First-principles data

| crystal | case | functional | remark | result |
|---|---|---|---|---|
| pair of neutral H atoms in vacuum | lowest state found, V(r)/(Z_1Z_2e²/4πε_0r) | scalar-relativistic r2SCAN | not checked against measurements | screening function of the repulsive pair potential at 0.05 Å 0.823; screening function of the repulsive pair potential at 0.07 Å 0.755; screening function of the repulsive pair potential at 0.1 Å 0.658; screening function of the repulsive pair potential at 0.125 Å 0.582; screening function of the repulsive pair potential at 0.15 Å 0.510; screening function of the repulsive pair potential at 0.2 Å 0.381 |
| an isolated pair of neutral Al and Hg atoms | lowest electronic state found, the interaction energy over the bare nuclei's repulsion | scalar-relativistic r2SCAN | not checked against measurements | screening function of the repulsive pair potential at 0.6 Å 0.0342; screening function of the repulsive pair potential at 0.7 Å 0.0238; screening function of the repulsive pair potential at 0.8 Å 0.0171; screening function of the repulsive pair potential at 0.9 Å 0.0123; screening function of the repulsive pair potential at 1 Å 0.00868; screening function of the repulsive pair potential at 1.1 Å 0.00612 |
| an isolated pair of neutral Te and Os atoms | lowest electronic state found, the interaction energy over the bare nuclei's repulsion | scalar-relativistic r2SCAN | not checked against measurements | screening function of the repulsive pair potential at 0.4 Å 0.0599; screening function of the repulsive pair potential at 0.45 Å 0.0467; screening function of the repulsive pair potential at 0.5 Å 0.0373; screening function of the repulsive pair potential at 0.6 Å 0.0247; screening function of the repulsive pair potential at 0.7 Å 0.0166; screening function of the repulsive pair potential at 0.8 Å 0.0112 |
| isolated neutral B–V atom pair | lowest state found, V(r)/(Z_1Z_2e²/4πε_0r) | scalar-relativistic r2SCAN | not checked against measurements; r2SCAN's free V atom has a configuration that isn't the lowest in CCSD(T) | screening function of the repulsive pair potential at 0.6 Å 0.0614; screening function of the repulsive pair potential at 0.7 Å 0.0404; screening function of the repulsive pair potential at 0.8 Å 0.0259; screening function of the repulsive pair potential at 0.9 Å 0.0165; screening function of the repulsive pair potential at 1 Å 0.0103; screening function of the repulsive pair potential at 1.1 Å 0.00628 |
| isolated neutral Mg–K atom pair | lowest state found, V(r)/(Z_1Z_2e²/4πε_0r) | scalar-relativistic r2SCAN | not checked against measurements | screening function of the repulsive pair potential at 0.125 Å 0.435; screening function of the repulsive pair potential at 0.15 Å 0.381; screening function of the repulsive pair potential at 0.2 Å 0.294; screening function of the repulsive pair potential at 0.25 Å 0.231; screening function of the repulsive pair potential at 0.3 Å 0.187; screening function of the repulsive pair potential at 0.35 Å 0.157 |
| isolated neutral In–Bi atom pair | lowest state found, V(r)/(Z_1Z_2e²/4πε_0r) | scalar-relativistic r2SCAN | not checked against measurements | screening function of the repulsive pair potential at 0.9 Å 0.00863; screening function of the repulsive pair potential at 1 Å 0.00610; screening function of the repulsive pair potential at 1.1 Å 0.00429 |
| isolated neutral Cr–Mn atom pair | lowest state found, V(r)/(Z_1Z_2e²/4πε_0r) | scalar-relativistic r2SCAN | not checked against measurements | screening function of the repulsive pair potential at 0.5 Å 0.0615; screening function of the repulsive pair potential at 0.6 Å 0.0368; screening function of the repulsive pair potential at 0.7 Å 0.0225; screening function of the repulsive pair potential at 0.8 Å 0.0142; screening function of the repulsive pair potential at 0.9 Å 0.00911; screening function of the repulsive pair potential at 1 Å 0.00576 |
| an isolated pair of neutral H and V atoms | lowest electronic state found, the interaction energy over the bare nuclei's repulsion | scalar-relativistic r2SCAN | not checked against measurements | screening function of the repulsive pair potential at 0.25 Å 0.287; screening function of the repulsive pair potential at 0.3 Å 0.234 |
| isolated neutral P–Pt atom pair | lowest state found, V(r)/(Z_1Z_2e²/4πε_0r) | scalar-relativistic r2SCAN | not checked against measurements; lacks spin-orbit coupling, which matters here | screening function of the repulsive pair potential at 1 Å 0.00732; screening function of the repulsive pair potential at 1.1 Å 0.00490; screening function of the repulsive pair potential at 1.2 Å 0.00321; screening function of the repulsive pair potential at 1.3 Å 0.00201; screening function of the repulsive pair potential at 1.4 Å 0.00116; screening function of the repulsive pair potential at 1.5 Å 0.000556 |
| an isolated pair of neutral S and Mn atoms | lowest electronic state found, the interaction energy over the bare nuclei's repulsion | scalar-relativistic r2SCAN | not checked against measurements | screening function of the repulsive pair potential at 1.1 Å 0.00734; screening function of the repulsive pair potential at 1.2 Å 0.00496; screening function of the repulsive pair potential at 1.3 Å 0.00318; screening function of the repulsive pair potential at 1.4 Å 0.00182; screening function of the repulsive pair potential at 1.5 Å 0.000777; screening function of the repulsive pair potential at 1.6 Å 3.01e-06 |
| isolated neutral Co–Cs atom pair | lowest state found, V(r)/(Z_1Z_2e²/4πε_0r) | scalar-relativistic r2SCAN | not checked against measurements; r2SCAN's free Co atom has a configuration that isn't the lowest in CCSD(T) | screening function of the repulsive pair potential at 1.6 Å 0.000656; screening function of the repulsive pair potential at 1.8 Å 0.000258; screening function of the repulsive pair potential at 2 Å 5.5e-05; screening function of the repulsive pair potential at 2.2 Å -3.27e-05; screening function of the repulsive pair potential at 2.4 Å -9.39e-05 |
| isolated neutral Mg–Cd atom pair | lowest state found, V(r)/(Z_1Z_2e²/4πε_0r) | scalar-relativistic r2SCAN | not checked against measurements | screening function of the repulsive pair potential at 1.1 Å 0.00878; screening function of the repulsive pair potential at 1.2 Å 0.00627; screening function of the repulsive pair potential at 1.3 Å 0.00456; screening function of the repulsive pair potential at 1.4 Å 0.00339; screening function of the repulsive pair potential at 1.5 Å 0.00256; screening function of the repulsive pair potential at 1.6 Å 0.00197 |